TiIrBi [No. 216] was studied in DFT-PBEsol, where its reciprocal of the direction-averaged inverse hole effective mass equals 0.378 m0, its shear modulus (VRH average) equals 49.42 GPa, its VRH-averaged elastic modulus E equals 133.8 GPa, its elastic constant C$_{11}$ equals 221.2 GPa, its elastic constant C$_{12}$ equals 117.7 GPa and its elastic constant C$_{44}$ equals 47.92 GPa.
Ti$_8$PbGe$_3$ [No. 44] (P = 2.5 GPa) was studied in DFT-PBEsol, where its electronic density of states near the Fermi level (within about 0.4 eV) equals 0.822 states/eV per atom.